First-principles data

PBEsol gives Zn3S2Te (space group P3m1) a reciprocal of the direction-averaged inverse hole effective mass of 0.234 m₀. PBEsol gives O5SnW (space group Pm, No. 6) (-2.4% uniaxial strain along [100]) a longest center-to-vertex distance in the Sn coordination polyhedron of 2.141 Å and a mean strain normal to the load axis of 0.348 %. PBEsol predicts that NaSn3 (space group Pm-3m, No. 221) (+1.2% uniaxial strain along [001]) has a volume per atom of 25.7 Å3/atom. PBE gives a two-dimensional crystal of S4WZr (+1% uniaxial strain in its plane, at right angles to a shortest lattice vector, other dimensions held) a vacuum work function of 6.06 eV. vdW-DF-C09 predicts that CdCl2-type Cl2Ni (-3% biaxial strain in the (0001) plane) has a magnetic moment per atom of 0.67 μB/atom. rev-vdW-DF2 gives MgS2Sn (space group P4mm, No. 99) a theoretical E_gap of 0.64 eV. PBEsol gives Sc2SnZn (space group P4/mmm, No. 123) a softest optical mode frequency at q = 0 (negative if unstable) of 109.4 1/cm. PBEsol predicts that Li2MgZrO4 (space group I-4m2) (+0.8% uniaxial strain along [001]) has a volume per atom of 9.9 Å3/atom. Experiment gives OsSi (P213) a formation enthalpy of -65.2 kJ/mol (298 K). PBEsol predicts that CsCl-type OsSi has a formation enthalpy of -0.42 eV/atom. As measured, CSi (P63mc) has a band gap of 3.2 eV (2H). r2SCAN gives 2H-CSi (space group P6_3mc, No. 186) (started as wurtzite) a theoretical E_gap of 2.70 eV. PBE+D3(BJ) gives ordered W0.5Mo0.5Te2 (space group Pmn2_1, No. 31) (-1% biaxial strain in the (001) plane) a near-Fermi-level density of states (DOS, window half-width ≈ 0.4 eV) of 0.317 states/eV per atom, a strain energy of 2.249 meV per atom and an average in-plane normal stress (+ tensile, − compressive) of -1.437 GPa. PET-OMat-S (machine-learned potential) gives C4Hf6N3Ta (space group R3m, No. 160) a second-order elastic constant C44 of 179.6 GPa, a Poisson's ratio ν_H in the Hill approximation of 0.232, a polycrystalline P-wave velocity of 5.942 km s⁻¹, a transverse acoustic velocity v_T in polycrystalline form of 3.511 km s⁻¹ and an elastic Debye temperature θ_D of 505.5 K. PBE gives ordered Sn1.5GeSi0.5N4 (space group Pm, No. 6) a theoretical E_g^dir of 0.845 eV. LDA predicts that GaIn2P3 (space group Imm2, No. 44) (remark: doubtful: it includes the strain energy of another functional's geometry) has a formation enthalpy of -0.25 eV/atom. r2SCAN predicts that ordered Sc0.625Al0.375N (space group C2/m, No. 12) has a reciprocal of the direction-averaged inverse hole effective mass of 0.438 m₀. r2SCAN+rVV10 predicts that SiBr4 (space group P21/c) (+1.5% uniaxial strain along [001], other dimensions held) has an average electron effective mass of 0.69 m₀.